WTe2, Nb substituting for W in a sheet, 25% Nb by r2SCAN+rVV10 => electron work function 4.87 eV
cubic TiNbRu₂ (1 1 0) (space group Fm-3m), film thickness 8.7 Å by r2SCAN meta-GGA => electron work function 4.52 eV
trigonal WTiN₂ (11-20) (space group P-3m1), film thickness 8.6 Å by DFT (PBE) => electron work function 3.52 eV
hexagonal CrSn₂ (0001) (space group P6₂22), film thickness 12.4 Å by DFT (PBE) => electron work function 3.91 eV